Simulation summary

DFT (PBEsol) predicts that MnFe3 (P-6m2) (remark: doubtful) has an energy relative to the P2/m structure of -91.16 meV/atom. PET-OMAD-S (machine-learned potential) gives SnSTe (R-3m) (remark: doubtful: it includes the strain energy of another functional's geometry) an energy relative to the P2/m structure of 24.30 meV/atom. HISS+SOC predicts that Ta5Sb (Cmmm) (remark: doubtful: it includes the strain energy of another functional's geometry) has an energy relative to the P2/m structure of -0.87 meV/atom. DFT (PBEsol) predicts that CoAsO4 (C2/m) (remark: doubtful: it includes the strain energy of another functional's geometry) has an energy relative to the P2/m structure of -0.33 meV/atom.